DFT results

Task: estimate the r²SCAN+rVV10 result for Sr4Se3S (R-3m).
Answer: shear modulus 32 GPa and Young's modulus 79 GPa

Task: estimate the r²SCAN+D4 result for AsSe2 (C2).
Answer: shear modulus 8 GPa and Young's modulus 21 GPa

Q: What does PBEsol give for BaOsGa3 (Pm-3m)?
A: The shear modulus is 49 GPa and the Young's modulus is 124 GPa.

Q: What does r2SCAN give for BaAg2S2 (P-3m1)?
A: The shear modulus is 20 GPa and the Young's modulus is 53 GPa.